* HfO2(-111) (monoclinic, clean surface), F atom (bonded to 2 Hf of the surface) of reacted NF3 (split into NO (with O from the slab, with no bond to the surface) and 3 × F (on Hf)), adsorption density 0.76 nm⁻²: r2SCAN+rVV10 (remark: other products may be lower) closest F–Hf contact distance to the surface 2.13 angstrom, distance from F to the farthest surface Hf atom bonded to it 2.16 angstrom, vertical distance above the highest heavy atom of the adsorbate-free surface 0.0 angstrom